First-principles data

With r2SCAN, we obtain for HfMoGa6 (Cmmm) a total magnetic moment per atom of 0.00 μ_B/atom.